| Compound | Space group | Method | Volume [Å³ per atom] |
|---|---|---|---|
| HfLi2S4Zn | P-42m, no. 111 | vdW-DF3-opt2 | 21.2 |
| AlMoTaW | I4/mmm, no. 139 | r2SCAN meta-GGA | 16.2 |